Calculated properties

NbMo2(110) surface in I4/mmm, no. 139, t_film = 11.2 Å | BLYP | work function 3.69 eV
CaC2-type barium peroxide, Hf_Ba center, sublattice concentration 1/16 | WC (remark: doubtful: it includes the strain energy of another functional's geometry) | substitution energy -1.29 eV